Computed values

* low-density amorphous structure of InGaZnO4 at 5.53 grams per cubic centimetre, O atom (bonded to 3 In and 1 Zn at 1.96 to 2.30 Å), defect-free, quenched sample 1: r2SCAN with semicore states (remark: such values missed their lab check; a learned potential made the glass) quadrupole coupling C_Q of ¹⁷O 3.18 MHz